Sn3PbTe4 [Pm-3m] by HSE06 (remark: doubtful: it includes the strain energy of another functional's geometry) -> energy of mixing from SnTe and PbTe in the Fm-3m structure 5.350 meV/atom